[HSE06//r2SCAN+rVV10] a rearranged form of bare β-Si3N4(0001), after adsorbing 9.3 H per nm², 1.50 nm² cell (remark: a rebuilt layer, which a real surface needn't reach): highest occupied level of the slab's upper half (relative to vacuum) = -5.93 eV, lowest unoccupied level of the slab's upper half (relative to vacuum) = -1.75 eV
[r2SCAN+rVV10] initially bare 4H-SiC(112̄0) after adsorption of 11.2 HF per nm², periodic surface cell, 1.07 nm² in area (remark: a rebuilt layer, which a real surface needn't reach; this method missed its lab check on level shifts): highest occupied level of the slab's upper half (relative to vacuum) = -7.29 eV, lowest unoccupied level of the slab's upper half (relative to vacuum) = -3.80 eV
[HSE06//r2SCAN+rVV10] reconstructed fluorinated h-La₂O₃(0001) with F, after adsorption of 6.7 HF per nm², periodic surface cell, 1.20 nm² in area (remark: a rebuilt layer, which a real surface needn't reach): highest occupied level of the slab's upper half (relative to vacuum) = -6.94 eV, lowest unoccupied level of the slab's upper half (relative to vacuum) = -0.85 eV
[r2SCAN+rVV10] GaN(101̄0) with 4.1 × 10¹⁴ OH cm⁻² replaced by F, starting from one OH per top Ga and one H per top N, periodic surface cell, 0.99 nm² in area: highest occupied level of the slab's upper half (relative to vacuum) = -7.54 eV, lowest unoccupied level of the slab's upper half (relative to vacuum) = -4.62 eV
[HSE06//r2SCAN+rVV10] fluorinated anatase TiO2(001), with 4.7 terminal F per nm², after adsorbing 6.2 HF per nm², 1.28 nm² cell (remark: a rebuilt layer, which a real surface needn't reach): highest occupied level of the slab's upper half (relative to vacuum) = -8.98 eV, lowest unoccupied level of the slab's upper half (relative to vacuum) = -5.29 eV
[HSE06//r2SCAN+rVV10] H-covered GaAs(110) at a coverage of 13.3 H atoms/nm², starting from the clean surface, periodic surface cell, 1.35 nm² in area (remark: a rebuilt layer, which a real surface needn't reach; r2SCAN+rVV10 missed its lab check on level shifts): highest occupied level of the slab's upper half (relative to vacuum) = -4.87 eV, lowest unoccupied level of the slab's upper half (relative to vacuum) = -2.71 eV